Simulation summary

At the DFT-r2SCAN level, the neutral In vacancy (VIn) (next to 2 As and 2 P) in In₄P₃As (Pmm2, #25) (supercell size: 32 atoms) shows a calculated widest gap near the Fermi level of 0.727 eV and a calculated gap between filled and empty levels of 0.000 eV.

At the DFT (LDA) level, Al₄PtRhCo (C2/m, #12) (remark: doubtful: it includes the strain energy of another functional's geometry) shows an energy of formation of -0.81 eV/atom.

According to HISS, the (001) surface of Ti5NbIr6 (Immm) (12.2 Å film) has a density of states within about 0.2 eV of the Fermi level of 0.490 states/eV per atom.

According to BLYP, IrNaRb₂Cl₆ (112̄0) (P3̄m1, #164) (7.0-Å-thick slab) (remark: doubtful: it includes the strain energy of another functional's geometry) has a surface energy of 0.14 J/m2.